Computed values

| Compound | Case | Functional | Result |
|---|---|---|---|
| the first transition state in the aqueous cleavage of the Si-Sn bond of SiH2(OH)-SnH3 (a cluster model of SiGeSn) by OH⁻ | 3 further explicit waters, etchant at 1 mol/L, associative path; at this point: Si-O forms and H transfer | B3LYP-D4/C-PCM | length of the Si–Sn bond to the leaving group 2.573 Å; magnitude of the imaginary vibrational frequency 146 cm^-1; length of the forming Si–O bond 2.441 Å; ∠(incoming group···central atom–leaving group) 80 degrees |
| first-formed intermediate in the aqueous reaction of HF with the SiGeSn model cluster SiH<sub>2</sub>(OH)-SnH<sub>3</sub> that cleaves the silicon–tin bond | 3 further explicit waters, etchant at 1 mol/L, associative path; at this point: adduct | B3LYP-D4/C-PCM | length of the Si–Sn bond to the leaving group 2.608 Å; new-bond length d(Si–F) 1.860 Å; bond angle between the newly attached and departing groups 85 degrees |
| fifth transition state in the aqueous cleavage of the Si-Sn bond of SiF3-SnH3 (a cluster model of SiGeSn) by OH⁻ | 3 further explicit waters, etchant at 1 mol/L, associative path; at this point: H transfer | B3LYP-D4/C-PCM | length of the Si–Sn bond to the leaving group 4.501 Å; magnitude of the imaginary vibrational frequency 1312 cm^-1 |
| transition state 1 in the aqueous-phase Si–Sn scission of the SiGeSn model cluster SiH<sub>3</sub>-SnH<sub>3</sub> by HF | 3 further explicit waters, etchant at 1 mol/L, associative path; at this point: Si-F forms and 2 H transfers | B3LYP-D4/C-PCM | length of the Si–Sn bond to the leaving group 2.745 Å; magnitude of the imaginary vibrational frequency 300 cm^-1; length of the forming Si–F bond 1.896 Å; ∠(incoming group···central atom–leaving group) 180 degrees |